Simulation summary

We ran r²SCAN on ScNiPtGa (P-3m1) and found that its quadrupole coupling size (Ni) is 14.9 MHz and its highest NQR line (Ni) is 7.44 MHz. We ran r2SCAN+U+rVV10 on GdMnCl6 (C2) and found that its band centre from the valence band top (filled shells, Cl 3p) is -2.22 eV. We ran r²SCAN on Sc₂V₂C₃ (C2/m) and found that its absorption of a small sphere in water (400 to 700 nm) is 16 μm²/μm³ and its absorption of a small sphere in water (700 to 1350 nm) is 6.2 μm²/μm³. We ran r2SCAN+rVV10 on BiGaAlSe₄ (P4/nnc) and found that its mean Bader charge (Bi) is 0.85 e, its mean Bader charge (Ga) is 1.07 e, its mean Bader charge (Al) is 2.22 e and its mean Bader charge (Se) is -1.03 e.